Calculated properties

Q: What does DFT (r2SCAN) give for VNbCN in I41md, no. 109?
A: The average DOS within approximately ±0.2 eV of the Fermi level is 0.650 states/eV per atom.

Task: estimate the DFT (PBEsol) result for Sc3MgO in Pm-3m, no. 221.
Answer: average DOS within approximately ±0.2 eV of the Fermi level 0.558 states/eV per atom, Voigt–Reuss–Hill shear modulus 66.46 GPa, isotropic Young's modulus in the Voigt–Reuss–Hill (VRH) scheme 160.4 GPa, elastic stiffness c11 163.7 GPa, elastic stiffness c12 54.97 GPa and elastic stiffness c44 76.02 GPa

Q: What does DFT (PBEsol) give for TiWVC3 in P3m1 (+1% biaxial strain in the (10-10) plane, other dimensions held)?
A: The average DOS within approximately ±0.2 eV of the Fermi level is 0.480 states/eV per atom, the energy difference ΔE with respect to the unstrained lattice is 4.644 meV/atom and the mean in-plane stress σ∥ (positive = tensile) is 7.513 GPa.

Task: estimate the r²SCAN+rVV10 result for NbWTiC3 in P3m1.
Answer: average DOS within approximately ±0.2 eV of the Fermi level 0.432 states/eV per atom

Q: What does hybrid DFT (HSE06) give for Ta8Al in I4/mmm, no. 139 (+1% biaxial strain in the (001) plane, other dimensions held)?
A: The average DOS within approximately ±0.2 eV of the Fermi level is 0.755 states/eV per atom, the energy difference ΔE with respect to the unstrained lattice is 4.694 meV/atom and the mean in-plane stress σ∥ (positive = tensile) is 3.939 GPa.

Task: estimate the DFT (PBEsol) result for Y2ZrP3 in I4/mmm, no. 139 (-1% biaxial strain in the (001) plane).
Answer: average DOS within approximately ±0.2 eV of the Fermi level 0.258 states/eV per atom, energy difference ΔE with respect to the unstrained lattice 3.869 meV/atom and mean in-plane stress σ∥ (positive = tensile) -3.071 GPa

Task: estimate the hybrid DFT (HSE06) result for SrRh2Ge2 in I4/mmm.
Answer: average DOS within approximately ±0.2 eV of the Fermi level 0.226 states/eV per atom

Task: estimate the DFT (PBEsol) result for La2Ge2Se in R-3m (+0.75% shear strain between [0001] and [11-20]).
Answer: average DOS within approximately ±0.2 eV of the Fermi level 0.365 states/eV per atom, energy difference ΔE with respect to the unstrained lattice 0.224 meV/atom and shear stress component 0.382 GPa

Q: What does HISS give for In2Au4AsBi in Fmmm, no. 69 (on the lattice of In2Au4SbBi) (remark: doubtful: it relaxed to a cell whose proportions differ from the given one's by over 8%)?
A: The average DOS within approximately ±0.2 eV of the Fermi level is 0.321 states/eV per atom.

Q: What does SG4 give for In2Ga in C2/m, no. 12?
A: The average DOS within approximately ±0.2 eV of the Fermi level is 0.411 states/eV per atom.

Q: What does TM give for Ni6SiAs in P4/mmm, no. 123 (on the lattice of Ni6SiSb) (remark: doubtful: the average over energy may be far from the value at the Fermi level itself, and can even change the other way)?
A: The average DOS within approximately ±0.2 eV of the Fermi level is 0.682 states/eV per atom.

Q: What does DFT (LDA) give for V5Si in Cmmm, no. 65 (at 1.5 GPa)?
A: The average DOS within approximately ±0.2 eV of the Fermi level is 0.997 states/eV per atom.